Calculated properties

[PBEsol+U] trigonal BaSr2Ti3O9 (space group P-3m1), under uniaxial strain of +1.6% in the [11-20] direction: calculated band gap = 2.05 eV
[DFT-PBEsol] orthorhombic V2TaGe6 (space group C222): density of electronic states g(E) within roughly 0.2 eV on either side of the Fermi level = 0.515 states/eV per atom
[DFT-PBEsol] orthorhombic Ta3Re4Si (space group Pmmm): density of electronic states g(E) within roughly 0.2 eV on either side of the Fermi level = 0.517 states/eV per atom
[r2SCAN+D3(BJ)] monoclinic Sb2STe2 (space group Cm), under 1.5 GPa pressure: length of lattice vector a = 14.82 Å, lattice constant b = 4.077 Å, c lattice constant = 9.448 Å, ρ = 6.199 g/cc, average nearest-neighbour interatomic distance = 2.712 Å, minimum distance from Te to its nearest neighbors = 2.803 Å